Computed values

gaseous Nb(OMe)3 (name: trimethoxoniobium) was studied in ωB97M-V//ωB97X-D3(BJ), where its Nb 4d share of the orbital emptied by vertical ionization equals 66 %, its Nb 5s share of the orbital emptied by vertical ionization equals 30 % and its root-mean-square radius of the orbital emptied by vertical ionization equals 1.6 Å. gaseous NbCl4 (name: niobium tetrachloride) was studied in ωB97M-V//ωB97X-D3(BJ), where its Nb 4d share of the orbital emptied by vertical ionization equals 64 %, its Cl 3p share of the orbital emptied by vertical ionization equals 29 %, its share of the orbital emptied by vertical ionization that lies outside the free atoms' occupied shells equals 6 % and its root-mean-square radius of the orbital emptied by vertical ionization equals 1.6 Å. Within ωB97M-V//ωB97X-D3(BJ), gaseous NbOBr (name: bromooxoniobium) is found to have a Nb 4d share of the orbital emptied by vertical ionization of 83 %, a Br 4p share of the orbital emptied by vertical ionization of 10 %, a share of the orbital emptied by vertical ionization that lies outside the free atoms' occupied shells of 5 % and a root-mean-square radius of the orbital emptied by vertical ionization of 1.4 Å. gaseous Nb(NtBu)F2 (name: (tert-butylimido)difluoroniobium) was studied in ωB97M-V//ωB97X-D3(BJ), where its Nb 4d share of the orbital emptied by vertical ionization equals 66 %, its Nb 5s share of the orbital emptied by vertical ionization equals 24 %, its share of the orbital emptied by vertical ionization that lies outside the free atoms' occupied shells equals 5 % and its root-mean-square radius of the orbital emptied by vertical ionization equals 1.5 Å. gaseous NbCl2 (name: niobium dichloride) was studied in ωB97M-V//ωB97X-D3(BJ), where its Nb 4d share of the orbital emptied by vertical ionization equals 48 %, its Nb 5s share of the orbital emptied by vertical ionization equals 42 %, its Cl 3p share of the orbital emptied by vertical ionization equals 6 %, its share of the orbital emptied by vertical ionization that lies outside the free atoms' occupied shells equals 5 % and its root-mean-square radius of the orbital emptied by vertical ionization equals 1.6 Å. gaseous NbO(NH2) (name: amidooxoniobium) was studied in ωB97M-V//ωB97X-D3(BJ), where its Nb 4d share of the orbital emptied by vertical ionization equals 54 %, its Nb 5s share of the orbital emptied by vertical ionization equals 26 %, its O 2p share of the orbital emptied by vertical ionization equals 6 %, its N 2p share of the orbital emptied by vertical ionization equals 5 %, its share of the orbital emptied by vertical ionization that lies outside the free atoms' occupied shells equals 9 % and its root-mean-square radius of the orbital emptied by vertical ionization equals 1.6 Å.